DFT results

| compound | symmetry | case | theory | remark | result |
|---|---|---|---|---|---|
| GaAlSe3 (gallium aluminum selenide) | C2/m, monoclinic | sheet, 1 ML | GAM | - | calculated VBM–CBM gap 1.89 eV |
| Mg5ZnO6 (magnesium zinc oxide) | P-4m2, tetragonal | (110) slab, thickness t = 4.0 Å | r2SCAN | - | CBM depth below vacuum 3.01 eV |
| Nb3WCo2 | P4/mmm | - | r2SCAN | - | net spin moment 0.55 μB/atom |
| ordered In0.8Ga0.2P | I-4, tetragonal | (100) slab, thickness t = 9.1 Å | HSE06 | - | E_vac − E_VBM 4.85 eV |
| inverse Heusler Fe2CoGe | - | Cu_Fe (next to 4 Fe and 4 Ge), 25% Cu substitution | TM | doubtful: the cell isn't fully relaxed | DOS near E_F (about ±0.4 eV) 0.543 states/eV per atom; DOS spin polarization near E_F -22.65 %; net μ_spin per cell 9.497 μB; maximum local spin moment 2.697 μB |
| Ti15In6BiAs2 (titanium indium bismuth arsenide) | Fmmm, orthorhombic | - | r2SCAN | - | DOS near E_F (about ±0.4 eV) 0.795 states/eV per atom; mixing enthalpy with respect to I4/mmm Ti5In2Bi and I4/mmm Ti5In2As 8.954 meV per atom |
| KYRuH6 (potassium yttrium ruthenium hydride) | F-43m, cubic | neutral Y_Ru, 72-atom supercell | vdW-DF2 | - | net μ_spin per cell 0.999 μB; maximum local spin moment 0.343 μB |
| V5Al4 intermetallic | I4/mmm, tetragonal | - | PET-OMat-S (machine-learned potential) | - | bulk modulus B 134 GPa |
| YScAu2Ge2 (yttrium scandium gold germanide) | P3m1, trigonal | Ag_Au (7-fold site), 1 of 8 replaced | PBEsol | - | energy of substitution 0.72 eV |
| ordered Hg0.6Zn0.4Te | C2, monoclinic | (100) slab, thickness t = 15.0 Å | PBEsol | - | calculated min. direct gap 0.899 eV |
| HfFeP (hafnium iron phosphide) | Pnma, orthorhombic | (100) slab, thickness t = 6.2 Å | MS-PBEl | - | DOS near E_F (about ±0.2 eV) 0.728 states/eV per atom |
| Ta2TiC3 (tantalum titanium carbide) | P-3m1, trigonal | neutral V_C (site 3 of 4), 48-atom cell, μ_i = μ_i(pure element) | r2SCAN | - | energy of formation 1.10 eV |
| Zr4NiCu intermetallic | I422, tetragonal | (100) slab, thickness t = 6.5 Å | PBEsol | - | calculated VBM–CBM gap 0.00 eV |
| Hf5NbRu6 intermetallic | Immm, orthorhombic | - | PBEsol | - | elastic Debye temperature θ_D 349.2 K |
| CrIr3 intermetallic | P63/mmc, hexagonal | - | LDA | - | net spin moment 0.02 μB/atom |
| ordered Ga0.25Al0.75P0.5Sb0.5 | Cm, monoclinic | Ge_Sb (site 2 of 2), 1 of 12 replaced | LDA | doubtful: it includes the strain energy of another functional's geometry | energy of substitution 0.61 eV |